Within PBE0-D3(BJ), the gas-phase reaction Al(N(CH3)2)Br2 → Al(CH3NCH2)Br2 + H (remark: not checked against measurements) is found to have an enthalpy of reaction at 298 K of 369.4 kJ mol⁻¹ and a ΔS at 298 K and 1 bar of 137 J/(mol K).
Within r2SCAN-D4//PBE0-D3(BJ), the gas-phase reaction AlCl2F → AlClF + Cl (remark: not checked against measurements) is found to have an enthalpy of reaction at 298 K of 475.8 kJ mol⁻¹.
the oxidative addition RhCl(PF₃)₂(g) + CH₃CH₂I(g) → Rh(C₂H₅)ClI(PF₃)₂(g) was studied in PW6B95-D3(BJ)//ωB97X-D3(BJ) (remark: the same calculation in ωB97M-V missed its lab check on transition metals' reaction enthalpies), where its ΔH_rxn at 298 K equals -92.5 kJ mol⁻¹.
the gas-phase reaction AlH2(EtCp) → AlH + cyclo[C(CH2CH3)CHCH2CHCH] was studied in rev-vdW-DF2//PBE0-D3(BJ) (remark: the same calculation in ωB97M-V missed its lab check), where its enthalpy of reaction at 298 K equals 191.4 kJ mol⁻¹.